At the DFT (r2SCAN) level, La2B5 [P21/c, No. 14] shows a ρ of 5.48 g/cm³, a ΔE vs. competing phases of 17 meV atom⁻¹ and a N(E_F) of 0.23 per eV per atom.